Simulation summary

HSE06+D3(BJ) gives an O vacancy with added H near the interface of amorphous HfO2 on monolayer WSe2 (2.0 Å into the amorphous HfO2 from interface 1) (remark: one site in one model; the passivant doesn't stay bonded at the defect; a nearby site is lower; a lower state of another sort isn't counted; includes a wider rearrangement of the stack; an unsure charge correction; this method missed its lab check) a transition level above valence band of monolayer WSe2 (+3/+1) of 0.88 eV.